DFT results

With scalar-relativistic LDA, we obtain for the Hg + Bi system (two neutral atoms in free space) (lowest electronic state found, relative to the separate atoms) (remark: not checked against measurements; lacks spin-orbit coupling, which matters here) an interaction energy (2 Å apart) of 4.840 eV, an interaction energy (2.2 Å apart) of 1.528 eV, an interaction energy (2.4 Å apart) of 0.277 eV, an interaction energy (2.6 Å apart) of -0.124 eV, an interaction energy (2.8 Å apart) of -0.363 eV and an interaction energy (3 Å apart) of -0.408 eV.

With B2GP-PLYP-D3(BJ)//ωB97X-D3(BJ), we obtain for the gas-phase dissociation acnac → CH3NCCHC(O)CH3 + CH3 (parent molecule: the neutral radical of the 4-methylamino-3-penten-2-onato ligand) (remark: not checked against measurements) a bond dissociation energy at 0 K of 1.39 eV.

With LAK + Landauer transport, we obtain for the contact between (111)-oriented fcc Cu and (110)-oriented CsCl-type OsSi (listed from the bottom up, matched at 18:8 surface cells, strained by up to 1.5%, close-packed rows parallel) (remark: the same calculation in r2SCAN missed its lab check on sharp joins of pure metals; an idealized interface) a specific resistance of 4.96 fΩ m², a mean electron reflection probability (incident from the lower Cu) of 86.3 %, a mean electron reflection probability (incident from the upper OsSi) of 65.6 % and a Landauer conductance per area of 0.1530 ×10¹⁵ S/m².

Calculations on *AlI2 → *AlI + *I over Mo(321) with harmonic transition-state theory on RPBE//rev-vdW-DF2 (remark: a bond is so stretched that an adsorbate may be little more than its pieces; no saddle, as the path falls straight to the products) yield a log10 of the forward rate constant in s⁻¹ (200 °C) of 11.8, a log10 of the forward rate constant in s⁻¹ (300 °C) of 11.8 and a log10 of the forward rate constant in s⁻¹ (400 °C) of 11.8.

Calculations on Ti_Hf in a stack of (010)-oriented m-HfO2 between (001)-oriented TiN electrodes with an O excess of 7.5 nm⁻² (2.9 Å from the electrode's outer plane at interface 1, at a site bonded to 7 O, 9.4×10¹³ per cm²) with DFT-HSE06 (remark: one site in one model; only its sign was checked against measurements) yield a shift of the electron barrier (positive if the effective work function rises) of 0.10 eV.

Calculations on hydrogen interstitial near the heterointerface of an amorphous Al2O3 film on amorphous SiO2 (2.5 Å into the amorphous Al2O3 from interface 2, bonded to 1 O at charge +1, bonded to 2 Al at charge -1) with DFT-HSE06 (remark: one site in one model; its depth differs with its charge; this method missed its lab check; includes rebonding) yield a mass-weighted displacement ΔQ between the charge states (+1/-1) of 11.8 amu^½ Å.

Calculations on bis(ethylcyclopentadienyl)ruthenium adsorbed on a full inhibitor layer of bis(dimethylamino)dimethylsilane (bound by SiMe2(NMe2)2 + H* → SiC4H12N* + C2H7N; 1.4 per nm²), less one molecule per cell, on Cu2O(100) surface bearing 5.6 bridging OH groups per nm², representing the native oxide of copper (1.43 nm² cell) with r²SCAN+rVV10 yield a shortest distance from the molecule's H to the surface's Cu of 2.45 Å, a height of the precursor's Ru above the undisturbed layer's top heavy atom of 0.1 Å and a net Bader charge of the adsorbed molecule of -0.01 e.

With DFT-r2SCAN, we obtain for the 10 O atoms (those within 4 Å of the defect) at an O vacancy (charge 0; the missing O was bonded to 2 Ga and 1 Zn; nearest metals Ga at 1.4 Å, Ga at 1.6 Å, Zn at 1.7 Å, Zn at 3.3 Å and Zn at 3.4 Å) in amorphous Ga-Zn oxide (Ga:Zn = 1:5) (remark: not checked against measurements; a learned potential made the glass) a mean initial-state O 1s binding-energy shift (relative to the same atoms without the defect) of -0.01 eV.